First-principles data

r²SCAN+rVV10 gives the (101) surface of Hf4 N1 O1 (#10) a work function φ of 3.64 eV.
DFT-r2SCAN predicts that Co2 Fe7 Lu3 (#166) has a computed electronic band gap of 0.00 eV.
DFT-HSE06 predicts that Pb3TiO5 (P21) has a computed electronic band gap of 3.60 eV.
r²SCAN+D4 gives Bi1 Te3 Y1 (#11) a mean atomic volume of 35.6 Å^3/atom.
DFT-r2SCAN predicts that Bi2 La4 O1 (#139) has a total magnetic moment per atom of 0.00 Bohr magnetons per atom.
DFT-r2SCAN predicts that Ga16 N1 Ni7 Ti6 (#225) has a computed electronic band gap of 0.00 eV.
r²SCAN+rVV10 predicts that ScPdGe (P-62m) has a total magnetic moment per atom of 0.00 Bohr magnetons per atom.
r²SCAN+rVV10 predicts that MoPd4 (R-3m) has a mean atomic volume of 14.8 Å^3/atom.